First-principles data

TaGeSb in P4/nmm | r²SCAN | heat of formation -0.20 eV atom⁻¹
NbMoCr2C2 in P4mm | MACE-MPA-0 (machine-learned potential) | heat of formation -0.23 eV atom⁻¹
LaPtPdGa2 in P4/nmm | PET-OMat-S (machine-learned potential) | heat of formation -0.93 eV atom⁻¹
Pb₂SSe in #141 | HSE (remark: doubtful: it includes the strain energy of another functional's geometry) | heat of formation -0.58 eV atom⁻¹